{"formula": "magnesium lead tin selenide (Mg₂PbSnSe₄)", "sg": "P2/m", "xc": "PET-MAD-S 1.6 (machine-learned potential)", "remark": "without LO-TO splitting", "maximum zone-center phonon frequency (no LO-TO splitting) [cm-1]": 231}
{"formula": "ScAlPAs", "sg": "R3m", "case": "biaxial ε_∥ = -1%, (112̄0) plane", "xc": "r2SCAN", "remark": "without LO-TO splitting", "maximum zone-center phonon frequency (no LO-TO splitting) [cm-1]": 428}
{"formula": "R-Nb₂O₅", "sg": "C2/m", "case": "-1% strain applied along the [001] axis", "experimental value": "unstrained Nb2O5 (amorphous): static permittivity = 41.4 (ac value)", "xc": "r2SCAN", "static k value": 25.8}
{"formula": "ordered In₀.₇₅Al₀.₂₅Sb₀.₂₅As₀.₇₅", "sg": "Cm", "xc": "r2SCAN", "density [g/cm3]": 5.227, "average nearest-neighbor distance [Å]": 2.582, "a [Å]": 14.32, "b-axis length [Å]": 4.314, "c [Å]": 7.502, "lattice angle β of the conventional cell [°]": 100.2}